[LDA on r2SCAN+rVV10 geometries] free-standing (100) slab of polar orthorhombic (Pca21) HfO2 with 6 cation layers, polar c direction, nothing adsorbed, each 51 Å² 1×2 cell with 1 O vacancy and 2 Sc in place of Hf, Sc in the top cation plane (remark: not checked against measurements): solution energy of scandium for host + bixbyite Sc2O3 → Sc-doped host + monoclinic HfO2 = -0.203 eV per Sc, doping-induced change in the vacuum level difference (dopant-side surface minus opposite surface) = -0.42 eV